wurtzite GaN, calcium on the gallium site (Ca<sub>Ga</sub>), charge state -1, free-carrier scattering neglected, defect concentration 1 × 10²⁰ cm⁻³, directionally averaged by PBEsol (partly with r2SCAN force constants) + T-matrix and Boltzmann transport (remark: the same calculation in r2SCAN missed its lab check on dopants that give free carriers; the defect's scattering is probably a little low) => lattice thermal conductivity at 300 K (free paths limited by boundaries to 20 nm) 17.5 W/(m K), lattice thermal conductivity at 300 K (free paths limited by boundaries to 100 nm) 41.6 W/(m K), lattice thermal conductivity at 300 K (free paths limited by boundaries to 1000 nm) 78.8 W/(m K)
F2 adsorbed on Si(100)-(2×1), with one H on each dimer atom, coverage 0.85 per nm², reacted: split into 2 × F (on Si), 1 F-F bond opened by HSE06-D3//r2SCAN+rVV10 (remark: not checked against measurements) => reactive adsorption energy from the gas (negative if exothermic) -8.05 eV
GaF<sub>3</sub>(01-12) surface at its five-coordinated site, reaction Ga(acac)* + F* + Hacac(g) → Ga(acac)2* + HF(g) at a top Ga atom (originally bonded to 5 F), 2.01 nm² slab cell by r2SCAN+rVV10 (remark: not checked against measurements; a state may be metastable) => reaction energy of the ligand's uptake 0.09 eV
reaction Ni(CH2CHCH2)(Cp)* → Ni(cyclo[CCHCHCHCH])(CH2CHCH2)* + H* on Al/Ni-terminated NiAl(110) by harmonic transition-state theory on RPBE//rev-vdW-DF2 (remark: the reactant is unbound in this method, so this means little) => log10 of the forward rate constant in s⁻¹ (200 °C) -0.6, log10 of the forward rate constant in s⁻¹ (300 °C) 1.6, log10 of the forward rate constant in s⁻¹ (400 °C) 3.1
reaction H2* + Cl* → HCl* + H* on Si/Ti-terminated C54-TiSi2(131) (axes a < b < c) by harmonic transition-state theory on optB88-vdW//rev-vdW-DF2 (remark: the same calculation in rev-vdW-DF2 missed its lab check on barriers; freeing the products takes more than this barrier; a reactant or product has no intact minimum) => log10 of the forward rate constant in s⁻¹ (200 °C, per site at unit coverages) -4.9, log10 of the forward rate constant in s⁻¹ (300 °C, per site at unit coverages) -2.0, log10 of the forward rate constant in s⁻¹ (400 °C, per site at unit coverages) -0.1
wurtzite AlN with Ga on 8.33% of the cation sites and Gd on 8.33% of the cation sites, stress-free, one quasi-random Al40Ga4Gd4N48 cell by DFT-PBEsol (remark: the same calculation in r2SCAN+rVV10 missed its lab check) => optical permittivity perpendicular to c 5.06, optical permittivity along c 5.21
gaseous GaC7H17O2, the monomer of Ga2(mmp)2(Me)4, from the crystal with space group P21/c, 2 formula units per primitive cell, hypothetical packing copied from the In analogue by rev-vdW-DF2 => dipole moment 3.71 D, lowest harmonic wavenumber 30 cm-1
GaEt3 adsorbed on hydroxylated monoclinic HfO2(-111), with 2.3 terminal OH, 2.3 bridging OH and 2.3 H2O per nm², non-dissociative adsorption, θ = 0.76 nm⁻² by RPBE-D3//r2SCAN+rVV10 (remark: not checked against measurements; a bond of the surface opens) => adsorption energy (negative if bound) -0.96 eV
atomic Cl adsorbed on fluorinated bixbyite In2O3(111), with 10.1 F per nm², at an adsorbate coverage of 0.56 per square nanometre by r2SCAN+rVV10 (remark: distant slab atoms move, so it may depend on the cell's size; one of several forms of this termination) => deformation energy of the surface 0.61 eV, interaction energy of the deformed adsorbate and surface -1.51 eV, nonlocal dispersion term of the adsorption energy -0.19 eV, zero-point energy change on adsorption 0.03 eV, highest harmonic wavenumber of the adsorbate 293 cm-1
rhombohedral ZnInGaO<sub>4</sub> (space group R3m), magnesium on the indium site (Mg<sub>In</sub>), ordered structure, charge state +1, phonon-carrier scattering neglected, defect concentration 1×10²⁰ cm⁻³, directionally averaged by r2SCAN + T-matrix and Boltzmann transport (remark: this method missed its lab check on dopants that give free carriers; the defect's scattering is probably a little low; the real, disordered material conducts heat much less well) => lattice thermal conductivity at 300 K (free paths limited by boundaries to 20 nm) 4.73 W/(m K), lattice thermal conductivity at 300 K (free paths limited by boundaries to 100 nm) 7.67 W/(m K), lattice thermal conductivity at 300 K (free paths limited by boundaries to 1000 nm) 12.6 W/(m K)
Cp(ads) → cyclo[CCHCHCHCH](ads) + H(ads) on the Si-terminated (110) surface of Mo<sub>3</sub>Si by harmonic transition-state theory on RPBE//rev-vdW-DF2 => log10 of the forward rate constant in s⁻¹ (200 °C) 2.8, log10 of the forward rate constant in s⁻¹ (300 °C) 4.6, log10 of the forward rate constant in s⁻¹ (400 °C) 5.8, log10 of the backward rate constant in s⁻¹ (300 °C, per site at unit coverages) 6.5
clean Si(001)-(2×1) surface with Sb as the topmost atomic layer, neutral Ga atom on Si's site, in-plane supercell area 2.36 nm² by RPBE//r2SCAN+rVV10 (remark: r2SCAN+rVV10 missed its lab check; includes a rearrangement of the surface; its electronic state is in doubt) => segregation energy from the ninth atomic layer to the third atomic layer (under a dimer row) (negative if favourable) 0.10 eV